Calculations on Ti at the Ir/TaN coincidence phase boundary, (111) plane of Ir against the N-terminated (0001) plane of WC-type TaN (most stable site, one solute atom per 1.02 nm², matched at 16:13 surface cells, rotated by 13.9°, TaN strained by 2.7% and 2.7%) with r2SCAN (remark: an idealized interface, with no sites tried inside the TaN) yield a shortest Ti-N distance from the solute of 2.05 Å, a shortest Ti-Ir distance from the solute of 2.63 Å, a Bader charge of the Ti solute of 1.74 e and a Voronoi volume of the Ti solute of 13.5 Å³.

Calculations on Ti substituting for Al at the coincidence interface of Al-terminated θ-CuAl2(001) with TiN(001) (most stable site, one solute atom per 0.72 nm², matched at 1:4 surface cells, rotated by 0°, TiN strained by 0.3% and 0.3%) with r2SCAN (remark: an idealized interface, with no sites tried inside the TiN) yield a shortest Ti-N distance from the solute of 2.02 Å, a shortest Ti-Cu distance from the solute of 2.54 Å, a Bader charge of the Ti solute of 1.16 e, a Hirshfeld magnetic moment of the Ti solute of 0.00 μB and a Voronoi volume of the Ti solute of 15.5 Å³.